Simulation summary

* gallium arsenide, vacancy–S defect pair (V_Ga–S_As), charge -2, C3v symmetry, local vibrational mode: the only one, 2-fold degenerate: r2SCAN meta-GGA (remark: may lie within the host's longitudinal optical band) isotopic shift of the harmonic frequency on replacing the defect's ³²S with ³⁴S -6.2 cm-1